First-principles data

Formula & Symmetry & Method & Calculated E$_{gap}$ [eV] \\
\hline
Y2ZnAl & Fm-3m & vdW-DF3-opt1 & 0.00 \\
trigonal CsLiSnF$_{6}$ & No. 149 & MS2 & 6.19 \\